Sb2InSn (#123), biaxial ε_∥ = -1%, (001) plane / HISS / V/N: 27.5 A^3/atom
Rb4SiO4 (rubidium orthosilicate) (#2), -1% [100] uniaxial strain / MACE-MPA-0 (machine-learned potential) / V/N: 20.8 A^3/atom
K3TeF (#221) / DFT (PBEsol) / V/N: 28.5 A^3/atom
C8H6Te2 (#14) / HSE06+D3(BJ) / K_0: 11 GPa
Sb2AsTe (#12), under +3% shear between [010] and [100] / CHGNet 0.3.0 (machine-learned potential) (remark: doubtful) / strain energy: -15.82 meV per atom / shearing stress: -0.120 GPa
Sr4In3AuN4 (#107) / MACE-MPA-0 (machine-learned potential) / V/N: 20.6 A^3/atom
In3Al2N2As3 (#160) / r2SCAN meta-GGA / V/N: 20.6 A^3/atom
InGaAs2 (Pmm2) / DFT (PBEsol) / E_f: 0.04 eV atom⁻¹
La2Ni3ZnSb4 (#115), +1% [110] uniaxial strain / DFT (PBEsol) / unit-cell edge length a: 4.532 Å / c-axis lattice parameter: 9.941 Å / volumetric mass density: 8.185 g/cm^3 / mean distance to the closest neighbouring atom: 2.694 Å / d_min(Sb–first shell): 2.478 Å / longest center-to-vertex distance in the Sb coordination polyhedron: 2.632 Å
Ti3TaMn4 (#47) / HISS / computed electronic band gap: 0.00 eV
Sc3GeN (#221), under 6 GPa pressure / N12 / density of states N(E) averaged over approximately E_F ± 0.2 eV: 0.533 states/eV per atom
Ca3SnF2 (Cmcm), at 2 GPa / HSE06 hybrid DFT / computed electronic band gap: 1.54 eV